{"compound": "α-cristobalite SiO2(101) with 4.9 Cl per nm²", "system": "etch step (*O)3SiCl + Cl2(g) → (*O)2SiCl2 + *OCl (Cl2 breaking the Si-O back bond), 1.63 nm² cell", "method": "HSE06-D3(BJ)//r²SCAN+rVV10", "calculated gap of the thin slab with its surface states (before the step) [eV]": 7.76, "highest occupied level of the slab (before the step, relative to vacuum) [eV]": -9.28, "lowest unoccupied level of the slab (before the step, relative to vacuum) [eV]": -1.51, "calculated gap of the thin slab with its surface states (at the transition state) [eV]": 4.94, "calculated gap of the thin slab with its surface states (with the products adsorbed) [eV]": 5.26}
{"compound": "F/NH-terminated a-Si3N4 (4.3 F/nm², 4.3 NH/nm²)", "system": "etch step H(g) → H (on the site's neighbour N), with the surface's Si-N parted (the first reaction of H• near the Si-N back bond of (*N)2SiF2; once the site has reacted with 1 HF), near the site: one N that starts bonded to Si at 1.72, Si at 1.74 and Si at 1.77 Å, 1.16 nm² cell", "method": "r²SCAN+rVV10", "remark": "its edge-sharing tetrahedra may be unusually reactive; one patch of a glass that a learned potential made; one site of one small amorphous model; the surface is metastable, as it has a lower form", "calculated gap of the thin slab with its surface states (with the products adsorbed) [eV]": 1.95}